First-principles data

Q: What does optB86b-vdW give for MoSSe (S-Mo-Se upward) atop MoSSe (Se-Mo-S upward), AbA AbA stacked (under a vertical pressure of 4 GPa, sites lettered from the bottom, anions in capitals) (remark: not checked against measurements; sensitive to the choice of valence shells)?
A: The energy (enthalpy) relative to AbA BcB stacking is 211.33 meV per unit cell and the interlayer spacing between the facing atomic planes is 3.265 Å.

Q: What does optB86b-vdW give for WSSe (Se-W-S upward) atop WSSe (S-W-Se upward), AbA AbA stacked (under a vertical pressure of 8 GPa, sites lettered from the bottom, anions in capitals) (remark: not checked against measurements; sensitive to the choice of valence shells)?
A: The energy (enthalpy) relative to AbA BcB stacking is 309.28 meV per unit cell and the interlayer spacing between the facing atomic planes is 3.269 Å.